| formula | space group | case | method | remark | result |
|---|---|---|---|---|---|
| Ge (germanium) | - | substitutional Cd impurity, at the measured lattice, charge -1, spin 1/2, about Cs symmetry, nucleus: Ge with 3 Ge at 2.41 to 2.45 Å and 1 Cd at 2.52 Å, 4.12 Å from the atom with the most spin, mean of 2 alike | DD-PBE0 on HSE06 geometries | probably depends on the cell's size; sensitive to the k-mesh | local spin population from Voronoi analysis 0.035 electrons |
| MgZnO2 (Pmc21) with 12.5% of the Zn sites occupied by Zr (2.6×10²¹ cm⁻³) | - | ordered alloy, periodic array of neutral dopants, at the undoped r2SCAN lattice, no spin-orbit coupling | TASK on r²SCAN geometries | not checked against measurements; the host is distorted throughout the cell; one dopant per cell can't show mixed charge states | no. of free carriers per dopant (host conduction or valence band) 0.00 |
| SnO2(110) (rutile), originally bare, carrying 6.2 adsorbed H per nm² | - | reaction H(g) → H(surface), 1.29 nm² cell | HSE06//r²SCAN+rVV10 | not checked against measurements; a rebuilt layer, which a real surface needn't reach; electrons probably enter the slab's conduction band, so it's sensitive to the cell and method; sensitive to the slab's thickness | mean energy of reaction for building up this coverage from zero -2.97 eV |
| a-InGaZnO (In:Ga:Zn = 1:4:1) | - | O atom (bonded to 3 Ga; 1.93 Å from the defect) at an O vacancy holding two H (charge +2; as one H on metal and a hydroxyl; the missing O was bonded to 2 Ga and 1 Zn; nearest metals Ga at 1.8 Å, Ga at 1.9 Å, Zn at 2.6 Å, Ga at 2.9 Å and Ga at 3.7 Å) | HSE06 on r²SCAN geometries | such values missed their lab check; a learned potential made the glass | ¹⁷O C_Q 5.19 MHz |
| β-silicon nitride | - | Os on the Si site, charge +2, spin 1, about Cs symmetry, nucleus: N with 2 Si at 1.76 to 1.79 Å and 1 Os at 1.86 Å, 1.86 Å from the atom with the most spin, mean of 2 alike | PBEsol on HSE06 geometries | the ground state is unsure; the sign means little, as η is near 1 | ¹⁴N NQCC -1.57 MHz |
| reaction Si3H8* → SiH3SiH2* + SiH3* on Co/Si-terminated CoSi(100) precovered with 8.5 Cl per nm² | - | 1.17 nm² cell | harmonic transition-state theory on optB88-vdW//rev-vdW-DF2 | the same calculation in rev-vdW-DF2 missed its lab check on clean surfaces' barriers; the surface itself rearranges; it may split as it lands; no saddle, and the path may rise further | log10 of the rate constant of the forward reaction in s⁻¹ at 200 °C -14.6; log10 of the rate constant of the forward reaction in s⁻¹ at 300 °C -9.7; log10 of the rate constant of the forward reaction in s⁻¹ at 400 °C -6.2 |
| rutile germanium dioxide | - | Cu on the Ge site, charge +1, spin 2, about C2v symmetry, nucleus: O with 2 Ge at 1.83 to 1.87 Å and 1 Cu at 1.90 Å, 1.9 Å from the atom with the most spin, mean of 2 alike | PBEsol on HSE06 geometries | not a gapped ground state in this method | ¹⁷O A_iso -14.1 MHz; axial component of the ¹⁷O hyperfine tensor, (A∥ − A_iso)/2 -5.03 MHz; eQV_zz/h at the ¹⁷O nucleus 7.42 MHz; local spin population from Voronoi analysis 0.170 electrons |
| reaction Ru(Me-amd)2(CO)2* → Ru(CH3NC(CH3)NCH2)(Me-amd)(CO)2* + H* on Ru(10-15) precovered with 5.9 Si per nm² | - | 1.69 nm² cell, Me-amd: N,N'-dimethylacetamidinate | r²SCAN+rVV10//rev-vdW-DF2 | the same calculation in rev-vdW-DF2 missed its lab check on clean surfaces' barriers; it binds differently on the clean surface | coverage-induced shift of the transition-state energy from its clean-surface value, both relative to the gas phase 3.38 eV |
| isolated Mn adatom on Rh(111) under 3% biaxial compressive strain | - | - | r²SCAN+rVV10 | not checked against measurements; the slab's magnetism may be an artefact | activation energy for adatom hopping along the easiest direction 0.095 eV |
| reaction Si2Cl6* → SiCl2SiCl3* + Cl* on Si-terminated PtSi(011) (axes b < a < c) precovered with 3.8 CH3 per nm² | - | 1.58 nm² cell | r²SCAN+rVV10//rev-vdW-DF2 | the same calculation in rev-vdW-DF2 missed its lab check on clean surfaces' barriers; DFT didn't follow the whole path | forward activation barrier from the adsorbed reactant 0.46 eV; E_a,app (from the gas-phase reactant) -0.17 eV; coverage-induced shift of the transition-state energy from its clean-surface value, both relative to the gas phase 0.01 eV |
| intermediate of the gas-phase ligand exchange Co(acac)2 + SiH2I2 → Co(acac)I + SiH2IOC(CH3)(CHC(CH3)(O)) | - | quartet, with both the old and the new bonds; acac: acetylacetonate | ωB97M-V//ωB97X-D3(BJ) | not checked against measurements | enthalpy relative to the separated reactants at 298 K -1.2 kJ mol⁻¹ |
| SiH(NMe2)3 adsorbed on bare Al(111) | - | coverage 0.91 per nm², intact | r²SCAN+rVV10 | - | closest nonbonded contact between adsorbate H and surface Al 2.27 angstrom; largest change in silicon-hydrogen bond length on adsorption 0.022 angstrom |
| indium gallium oxide (amorphous, 3 In per 1 Ga) | - | O atom (bonded to 4 In; 3.27 Å from the defect) at an O vacancy holding one H (charge -1; as H on metal; the missing O was bonded to 4 In; nearest metals In at 1.7 Å, In at 2.3 Å, In at 2.4 Å, In at 2.7 Å and In at 3.2 Å) | LAK on r²SCAN geometries | such values missed their lab check; a learned potential made the glass; it may ionize in a larger cell; metals trap two of the electrons, and in HSE06 such forms are almost never as stable as charge +1 | ¹⁷O C_Q 2.37 MHz |
| bare W(110) | - | surface W atom (bonded to H and 10 W, and to 2 C of the adsorbate; 0.1 Å above the adsorbate-free surface's top heavy atom) beside intact adsorbed (2,4-dimethylpentadienyl)(ethylcyclopentadienyl)ruthenium, coverage 0.88 per nm² | r²SCAN on r²SCAN+rVV10 geometries | partly dissociated, with a bond stretched by over 18% | net Bader charge of the tungsten atom in the ground state 0.27 e; Bader charge of W with the core hole (hole charge included) -0.29 e |
| ferroelectric lithium niobate | - | Pt interstitial | HSE06 hybrid DFT | a lower state may be missing; spin-orbit coupling matters here, and is left out; less sure for a partly filled d or f shell; the host's gap is unsure; the guest may have taken a host atom's site; this method missed its lab check | charge-state transition level (0/-2) referenced to the VBM 4.43 eV; charge-state transition level (0/-2) under the CBM 0.70 eV |
| Ir (iridium) | No. 225 | Ag solute atom at the (111) surface, unreconstructed, with the B step (close-packed, with a triangular microfacet), on the vicinal (332) surface with terraces 12.5 Å wide, one Ag per 8.1 Å of step, with Ag in place of a top-layer Ir atom at the step's foot | DFT (PBEsol) | converged only to about 0.04 eV | work-function shift Δφ with respect to the clean surface 0.03 eV |
| Pb-doped Si (Fd-3m, 3.9×10²⁰ cm⁻³, 0.781 at.% substitutional Pb) | - | periodic array of neutral dopants, at the undoped r2SCAN lattice, no spin-orbit coupling | TASK on r²SCAN geometries | not checked against measurements | conduction band velocity normalized to the undoped band's at the level one electron per dopant would reach (corrected for the dopant array's band folding) 1; conduction-band unfolding weight at the nominal Fermi energy for one electron per impurity 97 %; proportion of conduction-band wavefunction weight on Pb sites at E_F assuming one electron per dopant 1.3 %; replaced-atom character of the undoped conduction band at the energy corresponding to a filling of one electron per dopant 0.8 % |
| the gas-phase insertion In(CH3)3 + GeH2 → In(GeH2CH3)(CH3)2 | - | - | collision theory for hard spheres 5 Å across | not checked against measurements; no saddle was found, and the real rate may be far lower; may be far slower at low pressure | log10 of an upper limit on the rate constant (cm³ molecule⁻¹ s⁻¹) at 100 °C in the high-pressure limit -9.5; log10 of an upper limit on the rate constant (cm³ molecule⁻¹ s⁻¹) at 200 °C in the high-pressure limit -9.5; log10 of an upper limit on the rate constant (cm³ molecule⁻¹ s⁻¹) at 300 °C in the high-pressure limit -9.4; log10 of an upper limit on the rate constant (cm³ molecule⁻¹ s⁻¹) at 400 °C in the high-pressure limit -9.4 |
| gallium zinc oxide (amorphous, 1 Ga per 5 Zn) | - | O atom (bonded to 4 Zn; 3.38 Å from the defect) at an O vacancy (charge 0; the missing O was bonded to 1 Ga and 2 Zn; nearest metals Ga at 1.5 Å, Zn at 1.5 Å, Zn at 1.8 Å, Ga at 3.1 Å and Zn at 3.2 Å) | HSE06 on r²SCAN geometries | such values missed their lab check; a learned potential made the glass | ¹⁷O C_Q -2.78 MHz |
| SiO2 (amorphous) with 2.1 × 10¹⁴ OSiMe3/cm² and 2.1 × 10¹⁴ OH/cm² | - | etch step (*O)3Si(OSi(CH3)3) + H2O(g) → (*O)2Si(OH)(OSi(CH3)3) + *OH (H2O breaking the Si-O back bond), at the Si that starts bonded to O at 1.59, O at 1.61, O at 1.65 and O at 1.65 Å, whose 1.65 Å bond breaks, 1.45 nm² cell | transition-state theory on rev-vdW-DF2//r²SCAN+rVV10 | r2SCAN+rVV10 missed its lab check on barriers; one patch of a glass that a learned potential made; one site of one small amorphous model | log10 of the elementary-step rate per free surface site in s⁻¹ from the gas at p = 1 Torr and T = 25 °C -11.2; log10 of the elementary-step rate per free surface site in s⁻¹ from the gas at p = 1 Torr and T = 250 °C -5.8; log10 of the elementary-step rate per free surface site in s⁻¹ from the gas at p = 1 Torr and T = 600 °C -2.8; log10(k/s⁻¹) for barrier crossing from the adsorbed state at 25 °C -5.8; log10(k/s⁻¹) for barrier crossing from the adsorbed state at 250 °C 1.3; log10(k/s⁻¹) for barrier crossing from the adsorbed state at 600 °C 5.1 |
| the aqueous cleavage of the Si-O bond of SiF3-OSi(OH)3 (a cluster model of SiO2) by HF | - | 6 further explicit waters, etchant at 1 mol/L, associative path | ωB97M-V/C-PCM//B3LYP-D4 | this method missed its lab check | Gibbs energy ΔG at 25 °C of the third intermediate (an adduct) referenced to infinitely separated reactants -5.3 kJ mol⁻¹; free-energy change at 25 °C on going from the separated reactants to the fourth transition state (in which Si–O breaks and H is transferred) 23.3 kJ mol⁻¹; Gibbs free energy of the product complex relative to the separated reactants at 25 °C 16.4 kJ mol⁻¹ |
| ZrSiO4 (zirconium silicate) | No. 141 | Mg interstitial | r2SCAN meta-GGA | a lower state may be missing | number of unpaired electrons in the +2 charge state 0.0; number of unpaired electrons in the +1 charge state 1; number of unpaired electrons in the 0 charge state 0.0; local magnetic moment on the Mg atom in charge state +1, within its PAW sphere 0.01 Bohr magnetons |
| hexagonal lanthanum oxide | - | Al–O complex (Al_La–O_i), charge +1, spin 1/2, about C1 symmetry, nucleus: La with 7 O at 2.34 to 2.72 Å, 4.79 Å from the atom with the most spin | DD-PBE0 on HSE06 geometries | the isotropic part lacks core polarization | isotropic HFCC for lanthanum-139 17.5 MHz; anisotropic HF constant b of ¹³⁹La (defined by A∥ = a + 2b) 3.79 MHz |
| a-GeSe2 | - | reaction Se-Se + H2S → Se-SH + H-Se of one molecule with one Se-Se bond, at one 2.34 Å bond picked for a low transition state and for a low product, with the attacked Se bonded to 1 Se and 1 Ge, and the leaving Se to 1 Se and 1 Ge at an angle of 101° to the bond | transition-state theory on r²SCAN+rVV10 | not checked against measurements; a learned potential made the glass; other bonds change too; may be several orders of magnitude too high; a higher saddle may lie on the way; no tunnelling or back reaction | log10 rate coefficient (s⁻¹, molecule already at the bond, 25 °C) -7.9 |